DFT results

Calculations on tetraisopropoxohafnium adsorbed on a full inhibitor layer of butanethiol (bound by BuSH → C4H9S* + ½ H2; 5.7 per nm²), less one molecule per cell, on Ru (0001), bare (1.57 nm² cell) with optB88-vdW//r²SCAN+rVV10 (remark: not checked against measurements) yield a molecular adsorption energy, E(surface + molecule) − E(surface) − E(molecule) of -1.38 eV.
Calculations on F-atom loss on electron ionization of gaseous CHFI (products: CHI⁺ + F + 2 e⁻) with B2GP-PLYP-D3(BJ)//ωB97X-D3(BJ) (remark: not checked against measurements) yield a thermochemical threshold at 0 K of 13.31 eV.
With ωB97X-D3(BJ), we obtain for gaseous HfHF⁺ (doublet, cation of: fluorohydridohafnium) a Hf-H internuclear distance of 1.788 Å, a Hf-F internuclear distance of 1.824 Å and a bond angle ∠(F–Hf–H) of 103 deg.
Calculations on B at the Hf position in monoclinic HfO2 (net spin 2 μB at charge +1 and 1 μB at charge 0) with DD-r²SCAN (remark: it has rearranged away from the named sites; the same atoms are lower as another defect; from an extrapolated curve; such values missed their lab check) yield a relaxation energy in charge state +1, from the equilibrium geometry of charge state 0 of 1.22 eV and a Huang-Rhys parameter for charge state +1, from the relaxed geometry of charge state 0 of 39.
Calculations on splitting of CH3C(CH)O* into co-products CH3CO* and CH* on the (111) face of iridium with r²SCAN+rVV10//rev-vdW-DF2 (remark: the same calculation in rev-vdW-DF2 missed its lab check) yield an activation energy from the adsorbed reactant of 0.60 eV.
Calculations on a Ga atom (bonded to 4 O; 3.26 Å from the defect) at interstitial H (charge -1; as H on metal; nearest metals Zn at 1.7 Å, In at 1.9 Å, Zn at 3.2 Å, Ga at 3.3 Å and Ga at 3.3 Å) in amorphous oxide with a metal composition of In:Ga:Zn = 1:1:2 with HSE06 on r²SCAN geometries (remark: such values missed their lab check; a learned potential made the glass; usually not the lowest form at this charge; the sign means little, as η is near 1) yield a quadrupole interaction constant C_Q of the ⁷¹Ga nucleus of 14.6 MHz.
With HSE06, we obtain for C at the Al position in YAG (Y3Al5O12) [Ia-3d] (on the 24d site with 4 O neighbours at a mean 1.77 Å) a shortest C–O bond length, q = +1 of 1.28 Å, a C displacement from the ideal lattice site, charge state +1 of 0.58 Å, a shortest C–O bond length, q = -1 of 1.30 Å and a C displacement from the ideal lattice site, charge state -1 of 1.29 Å.
Calculations on the gas-phase abstraction SiH2I2 + H → SiHI2 + H2 with transition-state theory with Eckart tunneling on PW6B95-D3(BJ)//ωB97X-D3(BJ) yield a log10(k_∞/cm³ molecule⁻¹ s⁻¹) at 100 °C of -10.6, a log10(k_∞/cm³ molecule⁻¹ s⁻¹) at 200 °C of -10.5, a log10(k_∞/cm³ molecule⁻¹ s⁻¹) at 300 °C of -10.3 and a log10(k_∞/cm³ molecule⁻¹ s⁻¹) at 400 °C of -10.2.
Calculations on an O atom (neighbours Ga at 1.84 Å (which has 4 O), Ga at 1.85 Å (4 O), In at 2.16 Å (5 O); 2.94 Å from the defect) at an O vacancy (charge 0; the missing O was bonded to 2 Ga and 1 Zn; nearest metals Zn at 1.4 Å, Ga at 1.7 Å, Ga at 2.8 Å, Ga at 3.6 Å and In at 3.7 Å) in a-InGaZnO4 (low density, 5.24 g/cc) (1 eV broadening, energy scale calibrated to ZnO's measured peak) with LAK with a full core hole on r²SCAN geometries (remark: not checked against measurements; a learned potential made the glass) yield an O K-edge absorption intensity at the top of peak 1 of 2 (as a cross section) of 0.95 Mb and an O K-edge absorption cross section at the 2nd of 2 peaks of 0.95 Mb.
Calculations on wurtzite GaN with Er on 41.7% of the cation sites (stress-free, one quasi-random Ga28Er20N48 cell, lowest unconstrained path found for polarization reversal in 48 formula units) with HSE06 on r²SCAN+rVV10 geometries (remark: 4f levels left out) yield a calculated bandgap (at the transition state) of 2.8 eV.
Calculations on the etch step (*Si)SiF3 + F2(g) → *SiF + SiF4(g) (F2 breaking the last Si-Si back bond; once the site has reacted with 2 F2) on Si(111), with one F on each top Si atom (1.15 nm² cell) with rev-vdW-DF2//r²SCAN+rVV10 (remark: r2SCAN+rVV10 missed its lab check on barriers; a higher saddle may lie on the way; a lower path may exist; an adsorbed atom starts beneath the surface; other bonds change too; the etchant has already bound at the start; the saddle covers only part of the step; the saddle may be that of another motion) yield a reverse barrier from the adsorbed products of 7.16 eV.
Calculations on grain-boundary C in fcc Cu (Σ13 symmetric tilt, plane (510), axis [001]) (interstitial, 1.02 solute atoms per nm²) with r²SCAN yield a minimum C–Cu separation of 1.95 Å, a net Bader charge of the C solute atom of -1.04 e and a grain boundary expansion relative to the clean boundary, measured along the boundary normal of 0.03 Å.
Calculations on As at the Al position in ordered Sc0.125Al0.875N [Cm] (an ordered alloy, on the 2a site with 4 N neighbours at a mean 1.91 Å, with the pure elements as reservoirs) with rev-vdW-DF2 with HSE06 band edges (remark: not checked against measurements) yield an E_form (E_F at midgap) of 5.31 eV and a most stable charge state with the Fermi level at midgap of 2 e.
Calculations on the etch step (*Ge)(*GeH)2GeF + H2O(g) → (*Ge)(*GeH)GeF(OH) + *GeH2 (H2O breaking the Ge-Ge chain bond) on (110)-oriented germanium in which every top surface atom carries one H atom (1.36 nm² cell) with transition-state theory on HSE06-D3(BJ)//r²SCAN+rVV10 with a ωB97M-V cluster correction (remark: r2SCAN+rVV10 missed its lab check on barriers) yield a log10 of the forward rate per vacant site (s⁻¹) from the gas at a reactant partial pressure of 1 Torr and 25 °C of -27.1, a log10 of the forward rate per vacant site (s⁻¹) from the gas at a reactant partial pressure of 1 Torr and 250 °C of -14.4, a log10 of the forward rate per vacant site (s⁻¹) from the gas at a reactant partial pressure of 1 Torr and 600 °C of -7.5, a log10 of the rate constant in s⁻¹ for reaction from the adsorbed state at 25 °C of -21.9, a log10 of the rate constant in s⁻¹ for reaction from the adsorbed state at 250 °C of -7.6 and a log10 of the rate constant in s⁻¹ for reaction from the adsorbed state at 600 °C of 0.0.
Calculations on interfacial Bi in the Cu(111)/N-TiN(111) coincidence interface (N-terminated TiN) (substituting on the most open Cu site, one solute atom per 0.66 nm², matched at 4:3 surface cells, rotated by 30°, TiN strained by -2.4% and -2.4%) with r²SCAN (remark: not checked against measurements; an idealized interface, with no sites tried inside the TiN) yield an impurity segregation energy with respect to the substitutional position in bulk Cu (negative = attractive) of 0.19 eV.
Calculations on solid Hf(C13H14)(OMe)(Me) (C13H14 has SMILES CC(C)(c1ccc[cH-]1)c1ccc[cH-]1) (molecular crystal, space group P21/c, 4 formula units per primitive cell, hypothetical packing copied from the Zr analogue) with rev-vdW-DF2 (remark: this method missed its lab check on differences between like compounds) yield a zero-point energy contribution to the sublimation enthalpy of -3.3 kJ mol⁻¹.